With SCAN, we obtain for orthorhombic W2Mg3 [Fmmm] a density of states within about 0.2 eV of the Fermi level of 0.458 states/eV per atom.
With PBEsol, we obtain for a sheet of TaWS4 a density of states within about 0.2 eV of the Fermi level of 0.407 states/eV per atom.
Calculations on B2 RuAl [Pm-3m] (under biaxial strain of +1.2% in the (001) plane) with PBEsol yield a density of states within about 0.2 eV of the Fermi level of 0.783 states/eV per atom, a mean Fermi velocity of 5.610 10⁵ m/s, an energy relative to the unstrained cell of 3.999 meV/atom and a mean in-plane stress, positive in tension of 4.072 GPa.
Calculations on trigonal Sc2BN3 [P-3m1] with PBEsol yield a density of states within about 0.2 eV of the Fermi level of 0.016 states/eV per atom.
With WC, we obtain for rock-salt TiN [Fm-3m] a density of states within about 0.2 eV of the Fermi level of 0.404 states/eV per atom.
With PBE, we obtain for orthorhombic Ag5CuIn2 [Pmm2] (+2% uniaxial deformation along [010]) a density of states within about 0.2 eV of the Fermi level of 0.340 states/eV per atom, an energy relative to the unstrained cell of 1.556 meV/atom and a uniaxial stress, positive in tension of 0.932 GPa.
Calculations on Zn3GaPAs2 [P-6m2] (on the lattice of Zn3InPAs2) with WC yield a density of states within about 0.2 eV of the Fermi level of 0.565 states/eV per atom.
Calculations on tetragonal Y2MnTiO6 [P4/mmm] with PBE yield a density of states within about 0.2 eV of the Fermi level of 0.334 states/eV per atom.
With LDA, we obtain for tetragonal WAs [I41md] (same cell size and shape as TaAs) a density of states within about 0.2 eV of the Fermi level of 0.679 states/eV per atom and a mean Fermi velocity of 3.878 10⁵ m/s.
Calculations on rhombohedral PtCu6 [R-3m] with PBEsol yield a density of states within about 0.2 eV of the Fermi level of 0.327 states/eV per atom.
With PBEsol, we obtain for CoCu [Cmmm] a density of states within about 0.2 eV of the Fermi level of 1.012 states/eV per atom, a mean Fermi velocity of 3.199 10⁵ m/s, a spin polarisation near the Fermi level of -66.46 % and a largest spin moment on one atom of 1.637 μB.
With rVV10, we obtain for hexagonal NbTiS4 [P-6m2] a density of states within about 0.2 eV of the Fermi level of 0.590 states/eV per atom.